Calculated properties

We ran PET-OMAD-S (machine-learned potential) on intermetallic Mg₆IrPd₂ (space group P3̄m1) and found that its softest optical mode frequency at q = 0 (negative if unstable) is 60.42 1/cm.

Experiment gives ZnGeP2 (I-42d) a thermal conductivity of 0.35 W/(cm K), or 35 W/(m K) (chalcopyrite, single crystal), a thermal conductivity of 35 W/(m K) (single crystal, in the basal plane) and a thermal conductivity of 36 W/(m K) (chalcopyrite, single crystal, along c). When chalcopyrite ZnGeP2 (space group I-42d) is calculated with PBEsol, the softest optical mode frequency at q = 0 (negative if unstable) is 92.65 1/cm, the κ_l,avg (300 K) is 39.90 W/m-K, the phonon thermal conductivity perpendicular to the c-axis at 300 K is 39.05 W/m-K, the c-axis component of the lattice thermal conductivity tensor at 300 K is 41.62 W/m-K and the isotopically pure lattice thermal conductivity κ_pure at 300 K, averaged over x, y and z is 44.36 W/m-K.

We ran PET-OMAD-S (machine-learned potential) on Al₄GaAs₃N₂ (space group R3m) and found that its softest optical mode frequency at q = 0 (negative if unstable) is 50.62 1/cm.

We ran LDA on intermetallic Ti₃In (space group I4/mmm) and found that its softest optical mode frequency at q = 0 (negative if unstable) is 133.9 1/cm.

We ran PBEsol on VReSb₄ (vanadium rhenium antimonide) (space group Cm) and found that its softest optical mode frequency at q = 0 (negative if unstable) is 91.37 1/cm.

When intermetallic Hf₂WAl₃ (space group R3̄m) (under uniaxial strain of +1.5% in the [0001] direction) is calculated with HSE06, the softest optical mode frequency at q = 0 (negative if unstable) is 105.5 1/cm.

When Pd₃Cu₂Ge (palladium copper germanide) (space group Cmmm) (under uniaxial strain of -3% in the [010] direction) is calculated with PBEsol, the softest optical mode frequency at q = 0 (negative if unstable) is 95.05 1/cm.

As measured, unstrained SiC (6H, P63mc) has a thermal conductivity of 4.9 W/(cm K) (in the basal plane, 298 K) and a thermal conductivity of 273 W/(m K) (single crystal, along c, 300 K, semi-insulating). As measured, unstrained SiC (phase not stated) has a thermal conductivity of 4.9 W/(cm K) (approximate). When 2H-silicon carbide ((112̄0)-plane biaxial strain: +0.75%) is calculated with r²SCAN, the softest optical mode frequency at q = 0 (negative if unstable) is 270.8 1/cm, the κ_l,avg (300 K) is 417.4 W/m-K, the phonon thermal conductivity perpendicular to the c-axis at 300 K is 437.7 W/m-K, the c-axis component of the lattice thermal conductivity tensor at 300 K is 377.0 W/m-K and the isotopically pure lattice thermal conductivity κ_pure at 300 K, averaged over x, y and z is 468.8 W/m-K.

We ran PBEsol on Zn₅Hg₃S₇Se (space group P3m1) and found that its softest optical mode frequency at q = 0 (negative if unstable) is 18.75 1/cm, its phonon thermal conductivity perpendicular to the c-axis at 300 K is 2.103 W/m-K, its c-axis component of the lattice thermal conductivity tensor at 300 K is 0.689 W/m-K and its isotopically pure lattice thermal conductivity κ_pure at 300 K, averaged over x, y and z is 1.671 W/m-K.

We ran PET-OMat-S (machine-learned potential) on intermetallic Ta₃W₂Nb (space group P4/mmm) and found that its softest optical mode frequency at q = 0 (negative if unstable) is 63.59 1/cm.

We ran PET-OMat-S (machine-learned potential) on V4W (space group R-3m) and found that its softest optical mode frequency at q = 0 (negative if unstable) is 164.5 1/cm.

We ran r²SCAN on NiAs-type titanium monoselenide (+2% biaxial strain in (112̄0), no Poisson relaxation) and found that its softest optical mode frequency at q = 0 (negative if unstable) is 158.2 1/cm.

When MgSc2Cd (space group P4/mmm) is calculated with PBEsol, the softest optical mode frequency at q = 0 (negative if unstable) is 78.82 1/cm, the ab-plane electron-phonon resistivity at 300 K is 44.80 μΩ cm, the phonon contribution to the c-axis resistivity at 300 K is 25.16 μΩ cm, the EPC constant λ is 0.257 and the electronic MFP λ_e (T = 300 K) is 4.987 nm.

When CuAu2AsTe4 (space group I-42m) is calculated with r²SCAN, the softest optical mode frequency at q = 0 (negative if unstable) is 33.18 1/cm.

When SnCs₂Cl₄Br₂ (space group C2/m) is calculated with r²SCAN+D3(BJ), the softest optical mode frequency at q = 0 (negative if unstable) is 38.03 1/cm, the average ε_∞ is 3.025 and the directionally averaged long-wavelength refractive index is 1.739.

We ran PBEsol on Ga₆N₂P₂SbAs (space group P1) and found that its softest optical mode frequency at q = 0 (negative if unstable) is 67.61 1/cm.

We ran MACE-MPA-0 (machine-learned potential) on CrB-type yttrium monosilicide (+3% biaxial strain in (100), no Poisson relaxation) and found that its softest optical mode frequency at q = 0 (negative if unstable) is 123.4 1/cm.

When Sn₃Si₂ (tin silicide) (space group Imm2) (+1% strain along [010], no Poisson relaxation) is calculated with SevenNet-l3i5 (machine-learned potential), the softest optical mode frequency at q = 0 (negative if unstable) is 34.57 1/cm.

When AlGaB₃N₅ (space group R3m) ((0001)-plane biaxial strain: -0.75%) is calculated with r²SCAN, the softest optical mode frequency at q = 0 (negative if unstable) is 130.0 1/cm, the average ε_∞ is 4.782, the directionally averaged long-wavelength refractive index is 2.187 and the extraordinary minus ordinary refractive index is 0.014.

We ran HSE06 on Rb2AuAs (space group Cmcm) (on the lattice of Cs2AuAs) and found that its softest optical mode frequency at q = 0 (negative if unstable) is 26.11 1/cm.

When L10 IrNb is calculated with SevenNet-l3i5 (machine-learned potential), the softest optical mode frequency at q = 0 (negative if unstable) is 74.46 1/cm.

We ran r²SCAN on intermetallic Ru₂RhAl₃ (space group Cmmm) and found that its softest optical mode frequency at q = 0 (negative if unstable) is 133.0 1/cm.

We ran PBEsol on Cs₂NaGaH₆ (cesium sodium gallium hydride) (space group Fm3̄m) (in the unit cell of Cs₂NaInH₆) and found that its softest optical mode frequency at q = 0 (negative if unstable) is 68.57 1/cm and its extraordinary minus ordinary refractive index is 0.000.

When Ga7As6N (space group I-4m2) is calculated with PBEsol, the softest optical mode frequency at q = 0 (negative if unstable) is 46.32 1/cm, the κ_l,avg (300 K) is 7.828 W/m-K, the phonon thermal conductivity perpendicular to the c-axis at 300 K is 8.805 W/m-K and the isotopically pure lattice thermal conductivity κ_pure at 300 K, averaged over x, y and z is 7.886 W/m-K.